regular As-As bond with added H and OH near the interface of Al2O3 on As-terminated In0.5Ga0.5As(001), 1.2 Å deep in In₀.₅Ga₀.₅As, interface 1, top As-terminated In₀.₅Ga₀.₅As(001)/Al₂O₃ interface by hybrid DFT (HSE06) (remark: one site in one model; this method missed its lab check) -> Fermi contact coupling of 75As at the atom carrying the most spin, charge state -1 247.4 MHz